{"formula": "HfO2", "sg": "Pca21", "case": "Al on Hf's site next to N on O's site, charge +1, spin 1/2, on the O site with 3 Hf at a mean 2.10 Å, about C1 symmetry, nucleus: Hf with 7 O at 2.09 to 2.29 Å, 3.12 Å from the atom with the most spin", "xc": "PBEsol on HSE06 geometries", "remark": "the electron may be partly the host's own", "net spin on the atom (in its Voronoi cell) [electrons]": 0.009}
{"formula": "4H-SiC", "sg": "P63mc", "case": "Sc on Si's site next to interstitial F, 4H polytype, charge -1, spin 1/2, on the quasi-cubic site of Si, about C1 symmetry, nucleus: Si with 4 C at 1.81 to 1.88 Å, 1.81 Å from the atom with the most spin", "xc": "PBEsol on HSE06 geometries", "remark": "this charge is never the stable one", "net spin on the atom (in its Voronoi cell) [electrons]": 0.011}
{"formula": "diamond cubic Si", "sg": "Fd-3m", "case": "Zn on Si's site next to interstitial Cr, charge +1, spin 3/2, about C3v symmetry, nucleus: Si with 4 Si at 2.34 to 2.35 Å, 4.9 Å from the atom with the most spin, mean of 3 alike", "xc": "HSE06", "remark": "may be spin-contaminated", "net spin on the atom (in its Voronoi cell) [electrons]": -0.001, "net s spin on the atom (in its PAW sphere) [electrons]": 0.002, "net p spin on the atom (in its PAW sphere) [electrons]": -0.004, "net d spin on the atom (in its PAW sphere) [electrons]": 0.001}